amorphous In-Ga mixed oxide with a molar In-to-Ga ratio of 1:1, O atom (bonded to 3 In and 1 Ga at 1.88 to 2.32 Å), no defects, quench #7; r2SCAN with semicore states (remark: such values missed their lab check; a learned potential made the glass); oxygen-17 quadrupolar coupling C_Q -2.97 MHz